DFT results

formula; case; functional; remark; ionization potential [eV]
HfSSe; two-dimensional (2D) nanosheet, parallel bilayer, Se-on-S stacking; rev-vdW-DF2; doubtful; 5.89
InGaSe2; sheet, two layers, parallel, Se over Se; HSE06+D3(BJ); doubtful; 5.97